With a photovoltaic cell's simulation (drift-diffusion, with HSE06's gap and AMSET on r²SCAN's bands), we obtain for InTeSe (P21/c) a ηPV (520 nm laser illumination) of 31.7 %, a FF under 520 nm laser irradiation of 82 %, a Jsc/Pin (520 nm laser) of 419 mA/W and a Voc under 520 nm laser irradiation of 0.92 V.

With an optimally tuned hybrid (PBE-based), we obtain for BaBi2O6 (P-31m) a tuned percentage of short-range HF exchange of 19.9 % and a second central moment of the Wannier function used in the tuning procedure of 3.03 Å².

Calculations on silicon dicarbodiimide (Si(CN2)2) (Pn-3m) with r2SCAN yield a magnetic moment of 0.00 μ_B/atom.

Calculations on C2H6Se2 (Fdd2) with r²SCAN+D4 yield a magnetic moment of 0.00 μ_B/atom.

Calculations on paraelectric barium aluminum oxide with DD-RSH-CAM with spin-orbit coupling yield a calculated minimum direct energy gap less the fundamental gap with the dielectric-dependent range-separated hybrid DD-RSH-CAM of 0.15 eV.

With a learned potential, quasi-harmonic to first order, on a structure that the potential relaxed and DFT didn't, we obtain for digallium pentatelluride (Ga2Te5) (I4/m) a MLIP-predicted CLTE at room temperature, averaged over the three axes of 12.4 ×10⁻⁶ K⁻¹, an average coefficient of linear thermal expansion between 300 and 1000 K from a machine-learned interatomic potential of 12.6 ×10⁻⁶ K⁻¹, a thermodynamic Grüneisen parameter at room temperature computed with a machine-learned interatomic potential of 0.72, a thermal pressure coefficient at room temperature from a machine-learning potential of 0.94 MPa/K, a linear thermal expansion coefficient along the a axis at room temperature from a machine-learning potential of 13.2 ×10⁻⁶ K⁻¹ and a coefficient of thermal expansion in the b direction at room temperature calculated with a machine learning interatomic potential of 13.2 ×10⁻⁶ K⁻¹.

With r2SCAN, we obtain for a (3 0 1)-oriented surface of molybdenum iron boride (Mo2FeB2) (P4/mbm) a work function φ of 4.56 eV.

Calculations on YRhGa (Pnma) with PBEsol yield a magnetic moment of 0.00 μ_B/atom.

With r2SCAN, we obtain for Ba2CoNi4Ge4 (C2/m) an E_f of -0.43 eV/atom.

Calculations on Li4Fe3Cr3Sb2O16 (Cm) with the RPA on the spins' coupling (on r²SCAN+U's orbitals) yield a RPA energy difference ΔE = E(AFM) − E(FM) of -33 meV per magnetic atom.

Calculations on the (01-12) Dy3Ir7B2 surface (R-3m) with r2SCAN yield a work function φ of 4.37 eV.

With r2SCAN, we obtain for AuGa2 (Fm-3m) a volumetric mass density of 9.84 g/cc, a decomposition energy ΔEd (compound minus competing phases) of -77 meV atom⁻¹, an E_coh of 3.24 eV/atom and a DOS at the Fermi level of 0.28 per eV per atom.

Calculations on TiP2 (Pnma) with r2SCAN yield a magnetic moment of 0.00 μ_B/atom.

With HSE06, we obtain for TaVO4 (I41md) an E_f of -2.91 eV/atom.

With r2SCAN, we obtain for CaNi2P4 (Fddd) a shear elastic modulus of 48 GPa and an E of 125 GPa.

Measurements on PbO (Pbcm) find a formation enthalpy of -215 kJ/mol (yellow, 298.15 K). With r²SCAN+rVV10, we obtain for β-plumbous oxide (Pbcm) an E_f of -1.27 eV/atom.